Calculated properties

r2SCAN run on Os (osmium) (#194), freestanding nanowire (growth direction [0001], diameter 1 nm), 24 atoms per unit cell (remark: magnetic here, unlike the bulk, perhaps spuriously; functionals differ widely on its moments) finished: N(EF) = 0.954 states/(eV atom)
LDA on PBEsol geometries run on TiN (Fm-3m), randomly placed Si atoms on Ti sites, 5.8 per 100 lattice sites, or 12% of the Ti sites finished: N(EF) = 0.40 states/(eV atom)
PBEsol run on Al₂Ti (#65), site-exchange disorder, long-range atomic order -0.01, ordered limit 1, random limit 0 (remark: run without spin, though such a defect may be magnetic) finished: N(EF) = 0.75 states/(eV atom), ΔE per atom with respect to the ideal crystal = 0.209 eV atom⁻¹
r2SCAN run on Ir (iridium) (#225), self-supporting film (orientation (110), thickness 0.68 nm), slab of 5 atomic layers, ordered O adlayer (9.5 atoms/nm²) on the top surface finished: density of states at the Fermi energy per conductor atom = 0.984 states/(eV atom)
PBEsol run on Al₄Ca (#139), random vacancies on the Al sublattice, c = 6.0/100 per lattice site, or 8% relative to Al sites only (remark: the lattice partly rebuilt itself on relaxing; a cell changed shape, which a film might not allow) finished: N(EF) = 0.33 states/(eV atom)
RPBE on rescaled r2SCAN geometries run on RuSi (Pm-3m), free-standing 0.81 nm diameter [100] nanowire, 12 atoms per repeat, as Ru6Si6 (remark: functionals differ widely on its moments; its moments gain little, and may vanish with more k-points) finished: N(EF) = 0.986 states/(eV atom)
r2SCAN run on Cu (copper) (#225), self-supporting film (orientation (110), thickness 0.76 nm), slab of 6 atomic layers, ordered O adlayer (5.5 atoms/nm²) on the top surface finished: density of states at the Fermi energy per conductor atom = 0.446 states/(eV atom)
LDA on PBEsol geometries run on RuAl (ruthenium aluminide) (#221), random substitution of aluminum by sulfur, c = 2.8/100 per lattice site, or 6% relative to Al sites only finished: N(EF) = 0.73 states/(eV atom)
RPBE on rescaled r2SCAN geometries run on WC (P-6m2), free-standing 0.99 nm thick (0001) film, 7 atomic layers, both faces W-terminated finished: N(EF) = 0.233 states/(eV atom)
RPBE on rescaled r2SCAN geometries run on Mo₂N (dimolybdenum nitride) (#141), freestanding nanowire (growth direction [110], diameter 0.55 nm), 12 atoms per unit cell, composition Mo₈N₄ (remark: partly reconstructed from the ideal cut; functionals differ widely on its moments; its moments gain little, and may vanish with more k-points) finished: electronic DOS per atom at the Fermi energy (smearing applied, Fermi energy in the bandgap) = 0.256 states/(eV atom)
LDA on PBEsol geometries run on TaN (tantalum nitride) (#187), random substitution of tantalum by aluminum, c = 5.9/100 per lattice site, or 12% relative to Ta sites only finished: N(EF) = 0.27 states/(eV atom)
PBEsol on rescaled r2SCAN geometries run on CoSi₂ (cobalt disilicide) (#225), self-supporting film (orientation (111), thickness 1.23 nm), atomic layers: 12, termination: Si on Co (both surfaces), as-cut outer layer spacing: 0.77 Å, adsorbate: O (ordered, top surface), coverage: 8.2 atoms/nm² finished: density of states at the Fermi energy per conductor atom = 0.525 states/(eV atom)
PBEsol run on Mo (Im-3m), randomly placed interstitial B atoms, 12.0 per 100 lattice sites finished: N(EF) = 0.68 states/(eV atom)
LDA on PBEsol geometries run on NiSi (nickel monosilicide) (#62), random vacancies on the Si sublattice, c = 12.0/100 per lattice site, or 24% relative to Si sites only (remark: the lattice partly rebuilt itself on relaxing; a cell changed shape, which a film might not allow) finished: N(EF) = 0.38 states/(eV atom)
r2SCAN run on NiAl (Pm-3m), free-standing 1.29 nm thick (100) film, 9 atomic layers, both faces Al-terminated, with 6.1 O atoms/nm² adsorbed in an ordered layer on the top face finished: density of states at the Fermi energy per conductor atom = 0.419 states/(eV atom)
RPBE on rescaled r2SCAN geometries run on MoP (molybdenum phosphide) (#187), self-supporting film (orientation (101̄0), thickness 0.84 nm), 6-atomic-layer slab, asymmetric termination, ordered N adsorption on the P-terminated top side at a coverage of 9.7 × 10¹⁴ atoms/cm² finished: density of states at the Fermi energy per conductor atom = 0.406 states/(eV atom)
PBEsol + non-self-consistent spin-orbit coupling on rescaled r2SCAN geometries run on Ru (P63/mmc), free-standing 2.99 nm thick (0001) film, 14 atomic layers finished: N(EF) = 0.919 states/(eV atom)
RPBE on rescaled r2SCAN geometries run on Al₃Ti (titanium trialuminide) (#139), freestanding nanowire (growth direction [100], diameter 0.46 nm), D022 structure, 4 atoms per repeat, as Al3Ti (remark: functionals differ widely on its moments) finished: N(EF) = 0.940 states/(eV atom)
PBEsol + non-self-consistent spin-orbit coupling on rescaled r2SCAN geometries run on Rh (rhodium) (#225), self-supporting film (orientation (100), thickness 2.28 nm), 12-atomic-layer-thick film finished: N(EF) = 1.41 states/(eV atom)
LDA on PBEsol geometries run on CoSi (cobalt monosilicide) (#198), H atoms randomly occupying interstitial sites, defect-to-lattice-site ratio 3.1:100 finished: N(EF) = 0.16 states/(eV atom)
LDA on PBEsol geometries run on Al₃Sc (scandium trialuminide) (#221), random substitution of aluminum by scandium, c = 2.9/100 per lattice site, or 4% relative to Al sites only finished: N(EF) = 0.42 states/(eV atom)
PBEsol run on Mo₃Al (#223), random substitution of molybdenum by aluminum, c = 3.1/100 per lattice site, or 4% relative to Mo sites only finished: N(EF) = 0.45 states/(eV atom)
RPBE on rescaled r2SCAN geometries run on Al (Fm-3m), free-standing 2.66 nm diameter [110] nanowire, 99 atoms per repeat finished: N(EF) = 0.435 states/(eV atom)
PBEsol on rescaled r2SCAN geometries run on NbP (niobium phosphide) (#109), freestanding nanowire (growth direction [100], diameter 0.78 nm), 10 atoms per unit cell, composition Nb₅P₅ finished: N(EF) = 0.441 states/(eV atom)
PBEsol + non-self-consistent spin-orbit coupling run on Pt (platinum) (#225), self-supporting film (orientation (111), thickness 0.23 nm), number of atomic layers N = 1 finished: N(EF) = 3.33 states/(eV atom)
PBEsol on rescaled r2SCAN geometries run on WSi₂ (tungsten disilicide) (#139), self-supporting film (orientation (110), thickness 0.68 nm), 3-atomic-layer-thick film finished: N(EF) = 0.879 states/(eV atom)
PBEsol on rescaled r2SCAN geometries run on RhAl (rhodium aluminide) (#221), self-supporting film (orientation (111), thickness 0.77 nm), 9-layer slab, Al-terminated on both sides finished: N(EF) = 0.287 states/(eV atom)
r2SCAN on PBEsol geometries run on ZrAl (#63), random vacancies on the Al sublattice, c = 6.2/100 per lattice site, or 12% relative to Al sites only (remark: run without spin, though such a defect may be magnetic) finished: N(EF) = 0.73 states/(eV atom)
LDA on PBEsol geometries run on CaSi₂ (calcium disilicide) (#166), random substitution of silicon by calcium, c = 6.1/100 per lattice site, or 9% relative to Si sites only (remark: the lattice partly rebuilt itself on relaxing; a cell changed shape, which a film might not allow) finished: N(EF) = 0.28 states/(eV atom)
PBEsol run on Mo₃Si (trimolybdenum silicide) (#223), random vacancies on the Mo sublattice, c = 6.2/100 per lattice site, or 8% relative to Mo sites only finished: N(EF) = 0.55 states/(eV atom)
PBEsol on rescaled r2SCAN geometries run on TaP (tantalum phosphide) (#109), self-supporting film (orientation (112), thickness 0.65 nm), 6 atomic planes, top and bottom surfaces differ, upper one terminated by Ta (remark: functionals differ widely on its moments) finished: N(EF) = 0.800 states/(eV atom)
LDA on PBEsol geometries run on Cu₈₀N₂₀ (amorphous), from a melt-quench simulation (remark: some light atoms bonded to each other; partly a metal with trapped N2 molecules; its elements have begun to separate, so it may depend on the cell's size; not fully relaxed; a learned potential made the glass) finished: electronic density of states at the Fermi energy = 0.27 states/(eV atom)